{"compound": "4H-SiC", "space_group": "P63mc", "system": "Zr on C's site, 4H polytype, quasi-cubic (k) C site, charge +2, Zr relaxed off the site", "method": "r2SCAN + T-matrix", "remark": "not checked against measurements; the defect's scattering is probably a little low; a weak resonance can come from the cell's size", "resonant phonon-scattering frequency [THz]": 2.7}